## AlVSe₂S₂ [P2/m, monoclinic], 2/2 superlattice
LDA results
electronic density of states near the Fermi level (within about 0.4 eV): 0.493 states/eV per atom
largest atomic spin magnetic moment: 0.041 Bohr magnetons

## Al3PAs2 [I-4m2]
GGA-PBE results
lattice constant a: 4.001 angstrom
cell parameter along the c axis: 16.95 angstrom
density: 3.204 g/cm³
nearest-neighbor distance averaged over all atoms: 2.439 angstrom
average distance between Al and its 4 nearest neighbours: 2.449 angstrom

## V [Im-3m]
revPBE results
electronic density of states near the Fermi level (within about 0.4 eV): 1.573 states/eV per atom
polarization-averaged intraband plasma energy: 8.396 eV
⟨ρλ⟩ (orientational average): 3.378 10⁻¹⁶ Ω m²
measured: plasma energy = 4.92 eV (from infrared Drude fit, optical)

## Bi₂Te₂Se, ultrathin sheet, parallel bilayer, Te-on-Te stacking
PBE+D3(BJ) results
ionization potential: 5.15 eV

## rhombohedral nickel monoselenide
GGA-PBEsol results
E_form: -0.34 eV atom⁻¹
measured: NiSe (phase not stated): formation enthalpy = -74.893 kJ/mol

## rhombohedral AlLaO3 [R-3c]
GGA-PBEsol results
E_form: -3.42 eV atom⁻¹
measured: formation enthalpy = -1801.6 kJ/mol (perovskite, 298 K)

## AlGaAs2 [P3m1], 2 + 2 superlattice
GGA-PBEsol results
effective mass of electrons: 0.07 m₀

## SnPbGeSi [Pmm2, orthorhombic], 1/1 superlattice
GGA-PBEsol results
average distance between Pb and its 4 nearest neighbours: 2.686 angstrom

## ordered InP₀.₅As₀.₅ [P-4m2, tetragonal]
r²SCAN results
effective mass of electrons: 0.04 m₀

## AlInGa₂N₂As₂ [Pc, monoclinic], 2/2 superlattice
WC results
electronic density of states near the Fermi level (within about 0.4 eV): 0.128 states/eV per atom

## ZrVRe [Imma, orthorhombic]
LDA results
electronic density of states near the Fermi level (within about 0.4 eV): 0.690 states/eV per atom

## HCdOBr [P63mc]
SevenNet-l3i5 (machine-learned potential) results
V/N: 17.2 Å3/atom

## Ga₆P₅As [Cm, monoclinic]
GGA-PBE results
remark: doubtful
effective mass of electrons: 0.31 m₀

## ZnMnSeS [P3m1, trigonal], 4/4 superlattice
GGA-PBE results
density: 4.176 g/cm³
nearest-neighbor distance averaged over all atoms: 2.439 angstrom
lattice constant a: 4.014 angstrom
cell parameter along the c axis: 26.38 angstrom
average distance between S and its 4 nearest neighbours: 2.425 angstrom
average distance between Se and its 4 nearest neighbours: 2.504 angstrom

## Cu₂PdSn [Pmn2₁, orthorhombic]
r²SCAN results
electronic density of states near the Fermi level (within about 0.4 eV): 0.327 states/eV per atom

## BaNiPdAs₂ [P2/m, monoclinic], 2/2 superlattice
GGA-PBEsol results
V/N: 20.5 Å3/atom